aqueous [Ni(C5H7O2)2(H2O)2], octahedral, triplet, ligand bound by 4 carbonyl O; ligand, in any protonation state: acetylacetonate
functional: ωB97M-V/SMD//B3LYP-D4 with no outer waters
lowest Wiberg bond order from Ni to the ligand's carbonyl O: 0.19
highest Wiberg bond order from Ni to the ligand's carbonyl O: 0.20
Ni–OH₂ bond order (Wiberg): 0.13